* SnTi3Zr3Hf (P3m1): GGA-PBEsol ΔHf -0.12 eV per atom
* In2AuAg2Co (P3m1): r²SCAN ΔHf 0.04 eV per atom